transition-state theory on HSE06-D3(BJ)//r2SCAN+rVV10 gives trichloro(cyclopentadienyl)hafnium adsorbed on amorphous Si3N4 with 4.3 NH2 and 4.3 NH per nm² (1.16 nm² cell) (remark: not checked against measurements; one patch of a glass that a learned potential made; the slab has a lower form) a molecular desorption activation energy from the local Arrhenius slope at 250 °C of 1.57 eV, a log10 of the rate coefficient for molecular desorption in s⁻¹ at 150 °C of 1.0, a log10 of the rate coefficient for molecular desorption in s⁻¹ at 250 °C of 4.6, a log10 of the rate coefficient for molecular desorption in s⁻¹ at 350 °C of 7.0 and a log10 of the rate coefficient for molecular desorption in s⁻¹ at 450 °C of 8.7.
transition-state theory on rev-vdW-DF2//r2SCAN+rVV10 gives tetraisopropoxohafnium adsorbed on a full inhibitor layer of bis(dimethylamino)dimethylsilane (bound by SiMe2(NMe2)2 + H* → SiC4H12N* + C2H7N; 2.1 per nm²), less one molecule per cell, on a-SiO<sub>2</sub> with an OH site density of 4.1 sites/nm² (1.45 nm² surface unit cell) (remark: not checked against measurements; crowded by its periodic images; one patch of a glass that a learned potential made; the reference layer relaxed to a lower form; the slab has a lower form; with estimated vibrations) a molecular desorption activation energy from the local Arrhenius slope at 250 °C of 0.97 eV, a log10 of the rate coefficient for molecular desorption in s⁻¹ at 150 °C of 8.3, a log10 of the rate coefficient for molecular desorption in s⁻¹ at 250 °C of 10.5 and a log10 of the rate coefficient for molecular desorption in s⁻¹ at 350 °C of 12.0.
transition-state theory on r2SCAN+rVV10 predicts that HfCl4 adsorbed on a full inhibitor layer of trimethoxy(propyl)silane (bound by Si(nPr)(OMe)3 → SiC6H15O3* + ½ H2; 1.8 per nm²) on bare (111) face of platinum (1.67 nm² surface unit cell) (remark: not checked against measurements; with estimated vibrations) has a molecular desorption activation energy from the local Arrhenius slope at 250 °C of 1.27 eV, a log10 of the prefactor of molecular desorption in s⁻¹ at 250 °C of 16.2, a log10 of the rate coefficient for molecular desorption in s⁻¹ at 150 °C of 1.0, a log10 of the rate coefficient for molecular desorption in s⁻¹ at 250 °C of 3.9 and a log10 of the rate coefficient for molecular desorption in s⁻¹ at 350 °C of 5.9.
transition-state theory on r2SCAN+rVV10 predicts that Mo(CO)6 adsorbed on a full inhibitor layer of acetylacetone (enol) (bound by Hacac + OH* → C5H7O2* + H2O; 3.6 per nm²) on a-Al<sub>2</sub>O<sub>3</sub> with an OH site density of 7.2 sites/nm² (1.11 nm² surface unit cell) (remark: not checked against measurements; one patch of a glass that a learned potential made; the slab has a lower form; with estimated vibrations) has a molecular desorption activation energy from the local Arrhenius slope at 250 °C of 0.37 eV, a log10 of the prefactor of molecular desorption in s⁻¹ at 250 °C of 16.4, a log10 of the rate coefficient for molecular desorption in s⁻¹ at 150 °C of 12.0 and a log10 of the rate coefficient for molecular desorption in s⁻¹ at 250 °C of 12.8.
transition-state theory on rev-vdW-DF2//r2SCAN+rVV10 gives dichlorobis(cyclopentadienyl)hafnium adsorbed on bare (0001) face of ruthenium (1.01 nm² surface unit cell) (remark: this method missed its lab check on desorption) a molecular desorption activation energy from the local Arrhenius slope at 250 °C of 1.63 eV, a log10 of the rate coefficient for molecular desorption in s⁻¹ at 150 °C of -1.2, a log10 of the rate coefficient for molecular desorption in s⁻¹ at 250 °C of 2.6, a log10 of the rate coefficient for molecular desorption in s⁻¹ at 350 °C of 5.1 and a log10 of the rate coefficient for molecular desorption in s⁻¹ at 450 °C of 6.8.
transition-state theory on rev-vdW-DF2//r2SCAN+rVV10 predicts that MoO2Cl2 adsorbed on a full inhibitor layer of diethyl sulfide (bound by Et2S → C2H5S* + C2H5*; 2.2 per nm²) on bare (100) face of TiN (1.78 nm² surface unit cell) (remark: not checked against measurements; with estimated vibrations) has a molecular desorption activation energy from the local Arrhenius slope at 400 °C of 2.42 eV, a log10 of the rate coefficient for molecular desorption in s⁻¹ at 250 °C of -4.2, a log10 of the rate coefficient for molecular desorption in s⁻¹ at 400 °C of 1.0 and a log10 of the rate coefficient for molecular desorption in s⁻¹ at 550 °C of 4.3.
transition-state theory on r2SCAN+rVV10 predicts that MoF6 adsorbed on F-terminated amorphous HfO<sub>2</sub> (6.7 F nm⁻²) (1.19 nm² surface unit cell) (remark: not checked against measurements; includes a rearrangement of the surface; one patch of a glass that a learned potential made; the slab has a lower form) has a molecular desorption activation energy from the local Arrhenius slope at 250 °C of 1.61 eV, a log10 of the prefactor of molecular desorption in s⁻¹ at 250 °C of 18.0, a log10 of the rate coefficient for molecular desorption in s⁻¹ at 150 °C of -1.1, a log10 of the rate coefficient for molecular desorption in s⁻¹ at 250 °C of 2.6, a log10 of the rate coefficient for molecular desorption in s⁻¹ at 350 °C of 5.0 and a log10 of the rate coefficient for molecular desorption in s⁻¹ at 450 °C of 6.8.
transition-state theory on optB88-vdW//r2SCAN+rVV10 predicts that RuO4 adsorbed on a full inhibitor layer of benzenethiol (bound by PhSH → C6H5S* + ½ H2; 5.4 per nm²) on bare (111) face of copper (1.48 nm² surface unit cell) (remark: not checked against measurements; the adsorbed precursor is ionized, so this holds only at about one per cell; with estimated vibrations) has a molecular desorption activation energy from the local Arrhenius slope at 250 °C of 0.83 eV, a log10 of the rate coefficient for molecular desorption in s⁻¹ at 150 °C of 5.5, a log10 of the rate coefficient for molecular desorption in s⁻¹ at 250 °C of 7.4 and a log10 of the rate coefficient for molecular desorption in s⁻¹ at 350 °C of 8.7.
transition-state theory on rev-vdW-DF2//r2SCAN+rVV10 gives tricarbonyl(trimethylenemethane)ruthenium adsorbed on a full inhibitor layer of aniline (bound by aniline → C6H6N* + H*; 2.7 per nm²), less one molecule per cell, on clean NiSi(010) facet (space group No. 62 in the Pnma setting, shortest lattice vector b) (1.13 nm² surface unit cell) (remark: not checked against measurements; the slab has a lower form; with estimated vibrations) a molecular desorption activation energy from the local Arrhenius slope at 250 °C of 0.67 eV, a log10 of the rate coefficient for molecular desorption in s⁻¹ at 150 °C of 9.6, a log10 of the rate coefficient for molecular desorption in s⁻¹ at 250 °C of 11.1 and a log10 of the rate coefficient for molecular desorption in s⁻¹ at 350 °C of 12.1.
transition-state theory on optB88-vdW//r2SCAN+rVV10 predicts that tricarbonyl(trimethylenemethane)ruthenium adsorbed on a full inhibitor layer of trimethoxy(propyl)silane (bound by Si(nPr)(OMe)3 + H* → SiC5H13O2* + CH4O; 2.0 per nm²), less one molecule per cell, on amorphous WO<sub>3</sub> surface bearing 4.1 OH groups per square nanometer, a model of the native oxide on W metal (1.46 nm² surface unit cell) (remark: not checked against measurements; one patch of a glass that a learned potential made; with estimated vibrations) has a molecular desorption activation energy from the local Arrhenius slope at 250 °C of 0.95 eV, a log10 of the rate coefficient for molecular desorption in s⁻¹ at 150 °C of 6.3, a log10 of the rate coefficient for molecular desorption in s⁻¹ at 250 °C of 8.4 and a log10 of the rate coefficient for molecular desorption in s⁻¹ at 350 °C of 9.9.
transition-state theory on optB88-vdW//r2SCAN+rVV10 gives MoO2Cl2 adsorbed on a full inhibitor layer of trimethoxy(propyl)silane (bound by Si(nPr)(OMe)3 → SiC5H13O2* + CH2O* + ½ H2; 2.0 per nm²) on bare W(110) (1.48 nm² cell) (remark: not checked against measurements; the adsorbed precursor is ionized, so this holds only at about one per cell; the reference layer relaxed to a lower form; with estimated vibrations) a molecular desorption activation energy from the local Arrhenius slope at 400 °C of 1.16 eV, a log10 of the rate coefficient for molecular desorption in s⁻¹ at 250 °C of 5.2, a log10 of the rate coefficient for molecular desorption in s⁻¹ at 400 °C of 7.8 and a log10 of the rate coefficient for molecular desorption in s⁻¹ at 550 °C of 9.3.
transition-state theory on rev-vdW-DF2//r2SCAN+rVV10 gives MoO2Cl2 adsorbed on a full inhibitor layer of isopropanol (bound by iPrOH → C3H7O* + ½ H2; 3.9 per nm²), less one molecule per cell, on bare Mo(110) (1.54 nm² cell) (remark: not checked against measurements; the inhibitors move aside, over an unknown barrier; with estimated vibrations) a molecular desorption activation energy from the local Arrhenius slope at 400 °C of 3.91 eV, a log10 of the rate coefficient for molecular desorption in s⁻¹ at 250 °C of -19.6, a log10 of the rate coefficient for molecular desorption in s⁻¹ at 400 °C of -11.1 and a log10 of the rate coefficient for molecular desorption in s⁻¹ at 550 °C of -5.8.